calcium acetylide-II by PET-OMAD-S+D3(BJ) (machine-learned potential) → lowest optical phonon at the zone centre (negative if imaginary) 113.5 cm⁻¹
As2 Ca1 Mg2 [P-3m1], +1.6% (0001) biaxial strain by r²SCAN (remark: without LO-TO splitting) → highest zone-center phonon frequency 280 cm-1
Hf1 N4 Zr3 [C2/m], -3% uniaxial deformation along [100] by WC → density of states within about 0.2 eV of the Fermi level 0.314 states/eV per atom
YAlN2 [P3m1] by GGA-PBEsol → calculated smallest direct gap 2.396 eV
C1 K4 Se1 Zn1 [R3m], -3% (0001) biaxial strain by DFT-LDA (remark: doubtful) → density of states within about 0.2 eV of the Fermi level 0.092 states/eV per atom
GeSi9 [R3m], +1.6% uniaxial strain along [0001] by GGA-PBEsol → volume 21 Å³/atom
potassium niobium oxide [Pm-3m], +0.75% (001) biaxial strain by GGA-PBEsol → energy relative to the unstrained cell 2.019 meV/atom, mean in-plane stress, positive in tension 3.361 GPa
Cr1 F7 K3 [P4/mbm], +3% uniaxial deformation along [100] by GGA-PBE → volume 17 Å³/atom
CSi13 [R3] by DFT-LDA → hole mass (harmonic mean over directions) 0.311 m_e
Si2 Th3 [P4/mbm], +2% (100) biaxial strain by r²SCAN → density of states within about 0.2 eV of the Fermi level 0.841 states/eV per atom, energy relative to the unstrained cell 11.16 meV/atom, mean in-plane stress, positive in tension 3.306 GPa
Al1 Mn2 Zn1 [P4/mmm], +1.6% uniaxial deformation along [001] by GGA-PBEsol → mean transverse strain -0.541 %
Mg1 O4 Zn3 [Pmc2₁], Pmc21-type order, 42% pairs of dissimilar atoms by rigid-ion Morse (force field) → energy relative to the Pmn21 order -0.219 meV/atom
Mo1 S8 W3 [Imm2], +2% uniaxial deformation along [100] by PBE+D3(BJ) → volume 18 Å³/atom
Ge1 Hf2 O6 [C222], under biaxial strain of +1.5% in the (100) plane, other dimensions fixed by GGA-PBE → static dielectric constant 5
Ce2 O6 Ti1 [P-3m1] by BLYP+U → volume 13 Å³/atom
C1 Nb1 Si1 V1 [R3m] by MACE-MPA-0 (machine-learned potential) (remark: without LO-TO splitting) → highest zone-center phonon frequency 520 cm-1